Simulation summary

When the point defect Ta$_{\mathrm{Sc}}$ in ScTiMn$_4$ (#216) (1 of 4 replaced) is calculated with r2SCAN (remark: doubtful), the ΔE$_{sub}$ is -0.49 eV.